Crystal; Space group; System; Method; Result
ordered Mg2.5Zn0.5In; C2/m, no. 12; In-site Pb, substituted fraction x = 1/8; r²SCAN+SOC; density of states within about 0.4 eV of the Fermi level 0.359 states/eV per atom
GaAl5; P-3m1, no. 164; Ga-site Ge, substituted fraction x = 1/4; MS-PBEl; density of states within about 0.4 eV of the Fermi level 0.411 states/eV per atom
LaYPS; R3m; Te substituting for S, 1 in 7; r²SCAN; density of states within about 0.4 eV of the Fermi level 0.353 states/eV per atom
Pt7In; Fm-3m, no. 225; In-site Sn, substituted fraction x = 1/4; HSE12; density of states within about 0.4 eV of the Fermi level 0.721 states/eV per atom
In5Al; Fmmm, no. 69; -; LDA; density of states within about 0.4 eV of the Fermi level 0.462 states/eV per atom
RuCu3Al6; P3m1; Fe substituting for Al (site 3 of 6), 1 in 24; HSEsol; "density of states within about 0.4 eV of the Fermi level 0.190 states/eV per atom; spin polarisation near the Fermi level -1.31 %; net spin moment of the cell 4.128 μB; largest spin moment on one atom 3.554 μB"
Fe3Ge; Fm-3m; Au substituting for Fe (next to 8 Fe), 1 in 24; N12; "density of states within about 0.4 eV of the Fermi level 0.914 states/eV per atom; spin polarisation near the Fermi level -7.43 %; net spin moment of the cell 38 μB; largest spin moment on one atom 2.458 μB"
beta-MoB2; R-3m; Sc substituting for Mo, 1 in 8; HSE06; density of states within about 0.4 eV of the Fermi level 0.199 states/eV per atom
ScRhCuAl; F-43m, no. 216; -; r²SCAN; density of states within about 0.4 eV of the Fermi level 0.517 states/eV per atom
ZrRhZnIn; F-43m, no. 216; -; PBEsol; density of states within about 0.4 eV of the Fermi level 0.426 states/eV per atom
MnRh2In; P4/mmm, no. 123; neutral Rh on the In site, (001)-oriented, in-plane biaxial strain of -1%, supercell size 32 atoms; PBEsol; "density of states within about 0.4 eV of the Fermi level 0.794 states/eV per atom; spin polarisation near the Fermi level 46.35 %; net spin moment of the cell 33.17 μB; largest spin moment on one atom 3.453 μB"
Sr5Mg; R32, no. 155; -; r²SCAN; density of states within about 0.4 eV of the Fermi level 1.239 states/eV per atom
Pd5Pt7Al4; Amm2, no. 38; -; HSE06; density of states within about 0.4 eV of the Fermi level 0.409 states/eV per atom
Zr2Co6B; Fm-3m; neutral Zr vacancy, 36-atom cell; PBEsol; "density of states within about 0.4 eV of the Fermi level 0.976 states/eV per atom; spin polarisation near the Fermi level -43.42 %; net spin moment of the cell 14.2 μB; largest spin moment on one atom 0.787 μB"
IrNi14Ga; Amm2, no. 38; neutral Ir on the Ni site (site 6 of 7), 48 atoms per supercell; vdW-DF2; "density of states within about 0.4 eV of the Fermi level 1.532 states/eV per atom; spin polarisation near the Fermi level -35.82 %; net spin moment of the cell 18.89 μB; largest spin moment on one atom 0.595 μB"
MnPt5P; P4/mmm, no. 123; Pt-site Au (11-fold site), substituted fraction x = 1/20; HSE06; "density of states within about 0.4 eV of the Fermi level 0.268 states/eV per atom; spin polarisation near the Fermi level 12.76 %; largest spin moment on one atom 4.475 μB"
Hf4IrZn3; Pmmm; neutral Hf vacancy (next to 8 Zn), 32-atom cell; HSE06; density of states within about 0.4 eV of the Fermi level 0.369 states/eV per atom
CoPd2Ni; Cmmm, no. 65; -; PBEsol; "density of states within about 0.4 eV of the Fermi level 1.351 states/eV per atom; spin polarisation near the Fermi level -66.71 %; largest spin moment on one atom 1.949 μB"
Ca5Ge3; I4/mcm; -; LDA; density of states within about 0.4 eV of the Fermi level 0.531 states/eV per atom
Mn2Au3Al; P4mm; neutral Au vacancy (next to 5 Au and 5 Mn), 24-atom cell; WC; "density of states within about 0.4 eV of the Fermi level 0.486 states/eV per atom; spin polarisation near the Fermi level -33.26 %; net spin moment of the cell 33.31 μB; largest spin moment on one atom 4.205 μB"
Mo3As2P; R32; -; PBEsol; "density of states within about 0.4 eV of the Fermi level 0.449 states/eV per atom; energy of mixing from MoP and MoAs in the P-6m2 structure 16.74 meV/atom"
ordered TiCoCuGa0.5Al0.5; P-4m2, no. 115; neutral Ti monovacancy (site 2 of 2), 32 atoms per supercell; r²SCAN; density of states within about 0.4 eV of the Fermi level 0.719 states/eV per atom
Cu2ZnSnSe2Te2; Fmm2, no. 42; -; r²SCAN; density of states within about 0.4 eV of the Fermi level 0.141 states/eV per atom
MgCu6O8; Fm-3m, no. 225; neutral interstitial Mg, 30 atoms per supercell; HSE06; density of states within about 0.4 eV of the Fermi level 0.294 states/eV per atom